Compound  Functional  Spin magnetic moment μ_S on the copper atom [μB]
haydeeite (Cu3Mg(OH)6Cl2)  vdW-DF3-opt2  0.62